First-principles data

- GaCuTeSe [Cc], temperature: 300: derived from AMSET without the carriers' screening of phonons (r2SCAN's bands fitted to HSE06's, with spin-orbit coupling), and from the phonons' Boltzmann equation (r2SCAN+rVV10) peak figure of merit with holes at 600 K for the lattice scaled from 300 K 0.29
- ordered CdSe$_{0.2}$S$_{0.8}$ [R3m]: r2SCAN+rVV10 magnetic moment 0.00 μB/atom
- Rb3Ag [P21/m]: r²SCAN volume 65.9 Å³/atom
- Hf$_{15}$SiO$_{32}$ [I-42m]: r²SCAN (remark: without LO-TO splitting) highest zone-center phonon 878 cm-1